Formula	Space group	System	Theory	Remark	Computed direct gap E_g,dir [eV]
Mg2STe	P3m1	-2% (11-20) biaxial strain	PBE0@PBE	-	3.006
YLu2F9	P-3m1	uniaxial ε_[11-20] = +3%, ε_⊥ = 0	DFT (PBEsol)	doubtful	6.844
SnGe5Si10	P1	-2.4% uniaxial strain along [010]	DFT (PBE)	-	0.343
NaTaSO2	P4/mmm	+2% biaxial strain in (110), no Poisson relaxation	GW (G0W0@PBE)	-	2.329